DFT results

Ca3Lu4O9 [R3], neutral missing lutetium atom (site 1 of 4), 32-atom cell
functional: r2SCAN
mean outward shift of the defect site's first shell of neighbours: 0.157 Å
largest shift of a host atom: 1.516 Å

Cd5Hg3Se6Te2 [P1], neutral missing tellurium atom (next to 2 Cd and 2 Hg), 32-atom cell
functional: r2SCAN
mean outward shift of the defect site's first shell of neighbours: -0.257 Å
largest shift of a host atom: 1.040 Å

Y2SSeH2 [P-3m1], neutral sulfur antisite on the selenium site, 54-atom cell
functional: HSE06
mean outward shift of the defect site's first shell of neighbours: -0.024 Å
largest shift of a host atom: 0.040 Å

ikunolite (Bi4S3) [R-3m], neutral Bi vacancy (6-fold site), 28-atom cell
functional: r²SCAN+D3(BJ)
mean outward shift of the defect site's first shell of neighbours: 0.180 Å
largest shift of a host atom: 0.418 Å